compound	space group	case	method	remark	result
hafnon (HfSiO4)	-	substitutional Ti on the Hf site, charge -2, spin 1, about Cs symmetry, nucleus: O with 1 Si at 1.59 Å, 1 Hf at 2.00 Å and 1 Ti at 2.71 Å, 2.71 Å from the atom with the most spin	DD-PBE0 on HSE06 geometries	-	isotropic part of the ¹⁷O hyperfine tensor -15.2 MHz; uniaxial hyperfine constant b of the oxygen-17 nucleus (A∥ = a + 2b) -1.54 MHz; ¹⁷O NQCC -3.73 MHz; integrated spin magnetization in the atom's Voronoi volume 0.030 electrons
monoclinic ZrO2	P2_1/c	substitutional vanadium on the Zr site, charge -2, spin 3/2, about C1 symmetry, nucleus: O with 2 Zr at 1.97 to 2.09 Å and 1 V at 2.05 Å, 2.05 Å from the atom with the most spin	DD-PBE0 on HSE06 geometries	-	isotropic part of the ¹⁷O hyperfine tensor 3.03 MHz; uniaxial hyperfine constant b of the oxygen-17 nucleus (A∥ = a + 2b) -0.70 MHz; ¹⁷O NQCC 0.33 MHz; integrated spin magnetization in the atom's Voronoi volume 0.039 electrons
ordered Hf0.5Zr0.5O2	Pc	substitutional Y on the Zr site neighboring an O vacancy defect, polar orthorhombic phase, Hf and Zr in alternate (001) planes, charge 0, spin 1/2, on the O site with 1 Hf and 2 Zr at a mean 2.11 Å, about C1 symmetry, nucleus: O with 2 Zr at 2.10 to 2.36 Å and 2 Hf at 2.17 to 2.20 Å, 2.2 Å from the atom with the most spin	r2SCAN on HSE06 geometries	in a test radical the isotropic part was over 25% off the all-electron value	isotropic part of the ¹⁷O hyperfine tensor -15.8 MHz; uniaxial hyperfine constant b of the oxygen-17 nucleus (A∥ = a + 2b) -5.06 MHz
α-quartz SiO2	P3221	Al on Si's site next to interstitial Li, charge +1, spin 1/2, about C1 symmetry, nucleus: O with 1 Si at 1.61 Å, 1 Al at 1.73 Å and 1 Li at 1.96 Å, 2.76 Å from the atom with the most spin	r2SCAN on HSE06 geometries	HSE06, which gave the structure, may spread the hole too far; in a test radical the isotropic part was over 25% off the all-electron value	isotropic part of the ¹⁷O hyperfine tensor -9.68 MHz; uniaxial hyperfine constant b of the oxygen-17 nucleus (A∥ = a + 2b) -16.4 MHz
sapphire (Al2O3)	-	Ir interstitial defect, charge 0, spin 1/2, about C1 symmetry, nucleus: O with 4 Al at 1.91 to 2.04 Å and 1 Ir at 2.36 Å, 2.36 Å from the atom with the most spin	DD-PBE0 on HSE06 geometries	this charge is never the stable one	isotropic part of the ¹⁷O hyperfine tensor -69.5 MHz; uniaxial hyperfine constant b of the oxygen-17 nucleus (A∥ = a + 2b) -9.74 MHz; ¹⁷O NQCC 2.11 MHz; integrated spin magnetization in the atom's Voronoi volume 0.068 electrons
monoclinic HfO2	P2_1/c	substitutional C on the O site neighboring substitutional La on the Hf site, charge 0, spin 1/2, on the O site with 4 Hf at a mean 2.20 Å, about C1 symmetry, nucleus: O with 3 Hf at 2.02 to 2.14 Å, 4.49 Å from the atom with the most spin	r2SCAN on HSE06 geometries	in a test radical the isotropic part was over 25% off the all-electron value	isotropic part of the ¹⁷O hyperfine tensor -12.5 MHz; uniaxial hyperfine constant b of the oxygen-17 nucleus (A∥ = a + 2b) -2.73 MHz
MgO	-	substitutional Li on the Mg site neighboring substitutional Ti on the Mg site, charge 0, spin 1/2, about Cs symmetry, nucleus: O with 1 Ti at 2.09 Å and 5 Mg at 2.12 to 2.13 Å, 2.09 Å from the atom with the most spin, mean of 2 alike	DD-PBE0 on HSE06 geometries	-	isotropic part of the ¹⁷O hyperfine tensor 0.65 MHz; uniaxial hyperfine constant b of the oxygen-17 nucleus (A∥ = a + 2b) -3.85 MHz; ¹⁷O NQCC 0.79 MHz; integrated spin magnetization in the atom's Voronoi volume 0.026 electrons
C-type Y2O3	-	substitutional Ca on the Y site neighboring a H interstitial defect, charge -1, spin 1/2, on the Y site with 6 O at a mean 2.28 Å, about C1 symmetry, nucleus: O with 4 Y at 2.25 to 2.32 Å, 2.76 Å from the atom with the most spin	PBEsol on HSE06 geometries	this charge is never the stable one	isotropic part of the ¹⁷O hyperfine tensor -5.25 MHz; uniaxial hyperfine constant b of the oxygen-17 nucleus (A∥ = a + 2b) -4.59 MHz; ¹⁷O NQCC -0.75 MHz; integrated spin magnetization in the atom's Voronoi volume 0.028 electrons
beta-Ga2O3	C2/m	substitutional F on the O site neighboring substitutional Li on the Ga site, charge 0, spin 1/2, on the Ga site with 4 O at a mean 1.84 Å and the O site with 3 Ga at a mean 1.91 Å, about C1 symmetry, nucleus: O with 3 Ga at 1.85 to 1.99 Å, 2.54 Å from the atom with the most spin	r2SCAN on HSE06 geometries	in a test radical the isotropic part was over 25% off the all-electron value	isotropic part of the ¹⁷O hyperfine tensor -35.4 MHz; uniaxial hyperfine constant b of the oxygen-17 nucleus (A∥ = a + 2b) -26.0 MHz
tetragonal SrTiO3	I4/mcm	Ru on Ti's site, charge +2, spin 1, about C1 symmetry, nucleus: O with 1 Ru at 1.87 Å, 1 Ti at 2.12 Å and 3 Sr at 2.71 to 2.81 Å, 1.87 Å from the atom with the most spin	DD-PBE0 on HSE06 geometries	some of the distortion may be the host's own	isotropic part of the ¹⁷O hyperfine tensor -2.55 MHz; uniaxial hyperfine constant b of the oxygen-17 nucleus (A∥ = a + 2b) -9.53 MHz; integrated spin magnetization in the atom's Voronoi volume 0.089 electrons